First-principles data

At the PBEsol level, cubic TiTlAg3S4 (P-43m) shows a static εr of 9.2.